First-principles data

## Pd₄TiZrHf₆ [I4mm]
WC results
density of states within about 0.4 eV of the Fermi level: 0.705 states/eV per atom

## PtZr₂Si₂ [Immm]
AM05 results
density of states within about 0.4 eV of the Fermi level: 0.553 states/eV per atom

## Sn₅Ge₄Pb₃ [P3m1]
SCAN+rVV10 results
density of states within about 0.4 eV of the Fermi level: 0.187 states/eV per atom

## Sn2Ge4SiC [Fmm2]
WC results
density of states within about 0.4 eV of the Fermi level: 0.095 states/eV per atom